DFT results

Si (001) (2×1 phase, H-capped elsewhere), band of the Ge-Si stretch of SiH3 bonded to Ge (one mode per cell) at the reacting site after the step SiH3CH3(g) → SiH3* + CH3* (at the two atoms of one dimer (bare Ge and bare Ge)), simulation cell of 2.4 nm²
functional: DFT-PBEsol
remark: not checked against measurements; the product may have lower forms
IIR per cell (E ⊥ surface): 0.0 km/mol

α-cristobalite SiO2(101) with 4.9 NH2 per nm², band of the rock of NH2 bonded to Si (4 modes per cell) at the reacting site after the step N-H* + HfCl4 → N-HfCl3* + HCl, 1.6 nm² cell
functional: HSE06-D3(BJ)
remark: not checked against measurements; one of several forms of this termination; the product may have lower forms; less sure, as it couples to atoms that were held
IIR per cell (E ⊥ surface): 7.4 km/mol